Simulation summary

ordered PbSe₀.₂₅Te₀.₇₅ (P4/mmm, No. 123), -3% equibiaxial strain in (110) by r2SCAN -> total energy per atom referenced to zero strain 26.00 meV/atom, average in-plane stress (tensile positive) -4.501 GPa